DFT results

Calculations on Ag1 Cu1 S1 [No. 63] (ε$_{biax}$ = +1.5% in the (001) plane) with PBE yield an energy relative to the unstrained cell of 3.286 meV/atom and a mean in-plane stress, positive in tension of 1.876 GPa.

With PET-OMAD-S+D3(BJ) (machine-learned potential), we obtain for chalcopyrite AgGaS$_2$ (ε$_{biax}$ = +2% in the (001) plane) an energy relative to the unstrained cell of 2.737 meV/atom and a mean in-plane stress, positive in tension of 1.007 GPa.

Calculations on In2GaN3 [Pm] (+2.4% uniaxial strain along [010], other dimensions held) with GFN1-xTB (tight binding) yield an energy relative to the unstrained cell of 3.585 meV/atom and a uniaxial stress, positive in tension of 3.109 GPa.

Calculations on Hf3 Nb1 O8 [No. 38] (ε$_{biax}$ = +0.75% in the (001) plane) with WC yield an energy relative to the unstrained cell of 2.151 meV/atom and a mean in-plane stress, positive in tension of 4.479 GPa.

Calculations on α-Si$_3$N$_4$ (-0.5% [0001] uniaxial strain) with GFN1-xTB (tight binding) yield an energy relative to the unstrained cell of 0.222 meV/atom and a uniaxial stress, positive in tension of -1.352 GPa.

With PET-OMat-S (machine-learned potential), we obtain for Ru3Co [Imm2] (+3% uniaxial strain along [010]) an energy relative to the unstrained cell of 15.21 meV/atom and a uniaxial stress, positive in tension of 12.53 GPa.

With PET-OMat-S (machine-learned potential), we obtain for Hf3 N4 Zr1 [No. 12] (uniaxial [010] strain of +3%, laterally clamped) an energy relative to the unstrained cell of 13.12 meV/atom and a uniaxial stress, positive in tension of 11.48 GPa.

Calculations on In3Sb [Pmm2] (-3.6% biaxial strain in the (100) plane, other dimensions held) with PET-OMAD-S (machine-learned potential) (remark: doubtful: it relaxed to a cell whose proportions differ from the given one's by over 8%) yield an energy relative to the unstrained cell of 21.52 meV/atom and a mean in-plane stress, positive in tension of -4.071 GPa.

With GFN1-xTB (tight binding), we obtain for CoNi3GeSi3 [Pm] (+1% biaxial strain in the (001) plane) (remark: doubtful: it relaxed to a cell whose proportions differ from the given one's by over 8%) an energy relative to the unstrained cell of 1.152 meV/atom and a mean in-plane stress, positive in tension of 1.512 GPa.

With PET-OMAD-S (machine-learned potential), we obtain for CdZn2O3 [Imm2] (+0.75% biaxial strain in the (100) plane) an energy relative to the unstrained cell of 0.880 meV/atom and a mean in-plane stress, positive in tension of 1.404 GPa.

Calculations on Ag2 S1 [No. 63] (ε$_{biax}$ = +1.2% in the (100) plane) with MACE-MPA-0 (machine-learned potential) (remark: doubtful: it relaxed to a cell whose proportions differ from the given one's by over 8%) yield an energy relative to the unstrained cell of 0.387 meV/atom and a mean in-plane stress, positive in tension of 0.219 GPa.

With rev-vdW-DF2, we obtain for O6 Pb1 Sn5 [No. 99] (ε$_{biax}$ = +1.5% in the (001) plane) an energy relative to the unstrained cell of 3.557 meV/atom and a mean in-plane stress, positive in tension of 2.183 GPa.

With MACE-MPA-0+D3(BJ) (machine-learned potential), we obtain for Ga2 Se1 Te1 [No. 156] (+1.6% [11-20] uniaxial strain) an energy relative to the unstrained cell of 1.329 meV/atom and a uniaxial stress, positive in tension of 0.986 GPa.

Calculations on As3 Ga4 Sb1 [No. 215] (+1.5% [110] uniaxial strain) with PBEsol yield an energy relative to the unstrained cell of 1.464 meV/atom and a uniaxial stress, positive in tension of 1.428 GPa.

With MACE-MPA-0 (machine-learned potential), we obtain for Ge3 Sn2 Te5 [No. 12] (+1.5% (001) biaxial strain, out-of-plane dimension fixed) an energy relative to the unstrained cell of 4.339 meV/atom and a mean in-plane stress, positive in tension of 1.537 GPa.

With Buckingham (force field), we obtain for rutile TiO$_2$ (+3% (001) biaxial strain, out-of-plane dimension fixed) an energy relative to the unstrained cell of 28.36 meV/atom and a mean in-plane stress, positive in tension of 13.78 GPa.

With PET-OMat-S (machine-learned potential), we obtain for spinel CdIn$_2$O$_4$ [No. 227] (+2.25% (110) biaxial strain, out-of-plane dimension fixed) an energy relative to the unstrained cell of 12.44 meV/atom and a mean in-plane stress, positive in tension of 5.788 GPa.

With PET-OMat-S (machine-learned potential), we obtain for Ga1 In1 O6 Sc2 [No. 146] (ε$_{biax}$ = -1.5% in the (0001) plane) an energy relative to the unstrained cell of 5.627 meV/atom and a mean in-plane stress, positive in tension of -5.256 GPa.

With CHGNet 0.3.0 (machine-learned potential), we obtain for Ge3 Si5 W1 Zr3 [No. 3] (shear strain of +4.5% between the [010] and [100] directions) an energy relative to the unstrained cell of -7.265 meV/atom and a shear stress of 0.056 GPa.

Calculations on As1 In2 P1 [No. 115] (+2% (110) biaxial strain, out-of-plane dimension fixed) with GFN1-xTB (tight binding) yield an energy relative to the unstrained cell of 8.386 meV/atom and a mean in-plane stress, positive in tension of 2.341 GPa.

With SevenNet-0 (machine-learned potential), we obtain for Co2 Fe1 Ga1 [No. 65] (ε$_{biax}$ = +3% in the (001) plane) an energy relative to the unstrained cell of 5.177 meV/atom and a mean in-plane stress, positive in tension of 2.437 GPa.

With SevenNet-0 (machine-learned potential), we obtain for Gd2 N3 Ti1 [No. 71] (ε$_{biax}$ = +2% in the (100) plane) an energy relative to the unstrained cell of 10.18 meV/atom and a mean in-plane stress, positive in tension of 5.925 GPa.

Calculations on Ge13 Pb3 [No. 156] (shear strain of +2.25% between the [1-100] and [0001] directions) with PBE+SOC (remark: doubtful: it includes the strain energy of another functional's geometry) yield an energy relative to the unstrained cell of 0.967 meV/atom.

Calculations on Hg1 Te1 [No. 216] (uniaxial [001] strain of +2.4%, laterally clamped) with PBEsol yield an energy relative to the unstrained cell of 3.093 meV/atom and a uniaxial stress, positive in tension of 1.204 GPa.

With MACE-MPA-0 (machine-learned potential), we obtain for calcite-type ScBO$_3$ (ε$_{biax}$ = +3.6% in the (0001) plane) an energy relative to the unstrained cell of 27.70 meV/atom and a mean in-plane stress, positive in tension of 11.42 GPa.

Calculations on Hg4Zn4S7Se [P3m1] (-1.5% uniaxial strain along [0001]) with PET-OMat-S (machine-learned potential) yield an energy relative to the unstrained cell of 1.434 meV/atom and a uniaxial stress, positive in tension of -1.274 GPa.

Calculations on Co3 Rh1 [No. 25] (+3% [001] uniaxial strain) with MACE-MPA-0 (machine-learned potential) yield an energy relative to the unstrained cell of 7.863 meV/atom and a uniaxial stress, positive in tension of 6.869 GPa.

With PBE+D3(BJ), we obtain for Mo1 Se7 Te1 W3 [No. 6] (ε$_{biax}$ = +3% in the (001) plane) an energy relative to the unstrained cell of 21.76 meV/atom and a mean in-plane stress, positive in tension of 4.991 GPa.

Calculations on β-SnSe (-2% [100] uniaxial strain) with rev-vdW-DF2 yield an energy relative to the unstrained cell of 2.051 meV/atom and a uniaxial stress, positive in tension of -1.206 GPa.

Calculations on Ge1 S3 Sn4 Te2 [No. 160] (ε$_{biax}$ = +1% in the (0001) plane) with r2SCAN yield an energy relative to the unstrained cell of 1.114 meV/atom and a mean in-plane stress, positive in tension of 0.692 GPa.

With PBEsol, we obtain for N2 Ta1 V1 [No. 44] (-4.5% [010] uniaxial strain) an energy relative to the unstrained cell of 54.97 meV/atom and a uniaxial stress, positive in tension of -41.27 GPa.

With rev-vdW-DF2, we obtain for Sn6S5Se [Amm2] (-3% biaxial strain in the (001) plane) an energy relative to the unstrained cell of 17.68 meV/atom and a mean in-plane stress, positive in tension of -3.926 GPa.